DFT results

At the PET-MAD-S 1.6 (machine-learned potential) level, the LaPdGe₂ (001) surface (space group #63) (8.8 Å film) shows a surface energy of 0.96 J m-2. At the DFT-PBEsol level, the Ti₂CoNi₂Si₄ (112̄0) surface (space group #156) (3.8 Å film) shows a surface energy of 2.15 J m-2. At the SevenNet-l3i5 (machine-learned potential) level, the MgCo₄Ge₆ (001) surface (space group #121) (4.3 Å film) shows a surface energy of 1.00 J m-2. At the PET-OMAD-S (machine-learned potential) level, the (110) surface of IrIn3 (space group Pnma) (11.1 Å film) shows a surface energy of 0.92 J m-2. At the hybrid DFT (HSE06) level, the MgLaIrGe₂ (100) surface (space group #119) (12.5 Å film) (remark: doubtful: it includes the strain energy of another functional's geometry) shows a surface energy of 1.34 J m-2. At the HISS+SOC level, the BaMgO₂ (001) surface (space group #62) (12.0 Å film) (remark: doubtful: it includes the strain energy of another functional's geometry) shows a surface energy of 0.91 J m-2. At the DFT-PBEsol level, the PuSbTe (100) surface (space group #129) (4.3 Å film) shows a surface energy of 0.74 J m-2. At the hybrid DFT (HSE06) level, the (101) surface of Sc3CuAl2 (space group P4/mmm) (9.2 Å film) (remark: doubtful: it includes the strain energy of another functional's geometry) shows a surface energy of 1.61 J m-2. According to DFT (LDA), the YGe (100) surface (space group #62) (15.8 Å film) (remark: doubtful: it includes the strain energy of another functional's geometry) has a surface energy of 1.79 J m-2. At the DFT-PBEsol level, the Cu₂CdSiS₂Se₂ (110) surface (space group #42) (5.5 Å film) shows a surface energy of 0.47 J m-2. According to DFT (r2SCAN), the ZnSeF (100) surface (space group #5) (10.2 Å film) has a surface energy of 0.37 J m-2. According to DFT (r2SCAN), the B8 AlP (112̄0) surface (5.4 Å film) has a surface energy of 1.13 J m-2. According to DFT (r2SCAN), the Sr₂CuGe₂ (001) surface (space group #12) (9.9 Å film) has a surface energy of 0.81 J m-2. At the DFT-PBEsol level, the Y₂CrMoCSi₂ (010) surface (space group #8) (7.4 Å film) shows a surface energy of 2.31 J m-2. At the DFT-PBEsol level, the Hf₆MnZn₅ (001) surface (space group #71) (6.8 Å film) shows a surface energy of 1.89 J m-2. At the hybrid DFT (HSE06) level, the FeAl₅ (001) surface (space group #51) (20.8 Å film) (remark: doubtful: it includes the strain energy of another functional's geometry) shows a surface energy of 1.35 J m-2.